{"compound": "clean (0001) surface of ruthenium", "system": "reaction Ru(acac)2(CO)2 → C12H13O6Ru* + H* (by C-H scission; Ru(acac)2(CO)2 = bis(acetylacetonato)dicarbonylruthenium), 1.57 nm² surface unit cell", "method": "rev-vdW-DF2//r2SCAN+rVV10", "remark": "not checked against measurements", "annealed-surface reaction energy, separated reactants to adsorbed products [eV]": -3.51}